| Compound | Space group | Case | Method | Remark | Ionization potential [eV] | lab value |
|---|---|---|---|---|---|---|
| CuF2Na | R-3m, no. 166 | (01-12) surface plane | r2SCAN+rVV10 | - | 4.67 | - |
| In4LiP3STe | R3m, no. 160 | (11-20) surface plane | r2SCAN+rVV10 | - | 5.43 | - |
| corundum-type In2O3 | R-3c, no. 167 | (01-12) surface plane | r²SCAN | - | 6.17 | In2O3 (Ia-3): ionisation energy 8.15 eV |
| Ga2O5Sr2 | Pbca, no. 61 | (100) surface plane | r²SCAN | - | 4.87 | - |
| O5Rb3Re | P21/c, no. 14 | (010) surface plane | r²SCAN | - | 3.90 | - |
| PbAs2Te4 | P21/m | (001) surface | r2SCAN+rVV10 | - | 5.03 | - |
| BeBi2Cs4 | R-3m, no. 166 | (0001) surface plane | r2SCAN+rVV10 | - | 2.16 | - |
| HgGa2S2 | R-3m | (0001) surface | r2SCAN+rVV10 | - | 6.28 | - |
| K3O4V | Pnma, no. 62 | (011) surface plane | r2SCAN+rVV10 | - | 4.65 | - |
| Mg8Ni3Mn2O13 | P-1 | (21-2) surface | r2SCAN+U | - | 3.92 | - |
| Bi12SiO20 | I-4 | (130) surface | r²SCAN | - | 4.75 | - |
| O4SeTe | P42/m, no. 84 | (201) surface plane | r2SCAN+rVV10 | - | 7.45 | - |
| Br4OW | I4, no. 79 | (110) surface plane | r²SCAN | - | 7.22 | - |
| Be2GeS4 | I-42m, no. 121 | (101) surface plane | r2SCAN+rVV10 | - | 6.63 | - |
| HfHo2N2O2 | Pbam, no. 55 | (010) surface plane | r²SCAN | 4f levels left out | 3.47 | - |
| ScBO3 | P21/c | (010) surface | r²SCAN | - | 7.09 | - |